* WTi2Ge2Si4 [C2/m]: PBEsol ΔHf -0.40 eV per atom
* Sn2H7N3O2 [#2]: HSE06+D3(BJ) ΔHf -0.03 eV per atom
* dicalcium stannate (Ca2SnO4) [#139]: RPA@r2SCAN ΔHf -2.62 eV per atom
* AuHg2AlSe4 [#121]: PET-OMat-S (machine-learned potential) ΔHf -0.34 eV per atom
* VSnNbS6 [#146]: rev-vdW-DF2 ΔHf -0.81 eV per atom
* Ti3Ge [#223]: AM05 ΔHf -0.48 eV per atom
* Hf3SSe5 [#157]: r2SCAN+D3(BJ) ΔHf -1.62 eV per atom
* Ga4Al4Sb5As3 [#156]: optPBE-vdW ΔHf -0.25 eV per atom
* C4H6N6Se3 [#15]: HSE06+D3(BJ) (remark: doubtful: it includes the strain energy of another functional's geometry) ΔHf 0.06 eV per atom
* CaS2O5 [#15]: PBEsol ΔHf -1.83 eV per atom
* Pt2Au [Fd-3m]: r²SCAN ΔHf 0.20 eV per atom
* Li7Al [#2]: PET-MAD-S 1.6 (machine-learned potential) ΔHf -0.06 eV per atom
* Li2CaAg2As2 [R-3m]: mBEEF ΔHf -0.72 eV per atom
* BaAg2O2 [#141]: MACE-MPA-0 (machine-learned potential) ΔHf -1.23 eV per atom
* TaNbRh6 [P4/mmm]: MS1 ΔHf -0.64 eV per atom
* CsCdCO3F [#187]: r²SCAN ΔHf -1.85 eV per atom
* Ba6NiMn [P-31c]: PET-OMat-S (machine-learned potential) (remark: not the ground state) ΔHf 0.24 eV per atom
* NiAg2CuSn4 [#12]: HSE06 ΔHf -0.04 eV per atom
* ordered GaAs0.4P0.6 [#119]: PET-MAD-S 1.6 (machine-learned potential) ΔHf -0.48 eV per atom
* HfTaGe [#139]: PBEsol ΔHf -0.62 eV per atom
* Y2Co4In3 [P-3m1]: PBEsol ΔHf -0.12 eV per atom
* VNi5Cu2 [#139]: PBEsol ΔHf -0.13 eV per atom
* CrMn2Co [#225]: vdW-DF-C09 (remark: doubtful: it includes the strain energy of another functional's geometry) ΔHf 0.15 eV per atom
* VMn4Mo5 [P4/mmm]: PBEsol ΔHf 0.07 eV per atom
* Mg3RuPd2Si3 [#189]: PBEsol ΔHf -0.53 eV per atom
* BaSrCdLaTe4 [#74], Imma-type order, 50% pairs of dissimilar atoms: HSE06 (remark: doubtful: it includes the strain energy of another functional's geometry) ΔHf -1.49 eV per atom
* Pb4MgS5 [#79]: PET-OMAD-S (machine-learned potential) ΔHf -0.71 eV per atom
* Re2GaC [#194]: MS0 ΔHf 0.47 eV per atom
* AlGa3Si4O14 [#1]: SevenNet-0 (machine-learned potential) ΔHf -2.51 eV per atom
* bismuth selenide chloride (BiSeCl) [#11]: rev-vdW-DF2 ΔHf -0.72 eV per atom
* Ga2Al2SbAs3 [#156]: PBEsol ΔHf -0.26 eV per atom
* B2 MnRh: PET-OMat-S (machine-learned potential) ΔHf -0.22 eV per atom